First-principles data

Q: What does DFT (PBEsol) give for CsRbPbCd2Se4 in Cm?
A: The energy of mixing ΔE_mix (reference states: Rb2PbCd2Se4 and Cs2PbCd2Se4, both in space group C2/m) is 1.556 meV per atom.